Computed values

[WC] Na3LiH4 (space group Pm-3m, #221) (remark: doubtful: it includes the strain energy of another functional's geometry): mixing energy relative to LiH and NaH in the Fm-3m structure = 42.63 meV/atom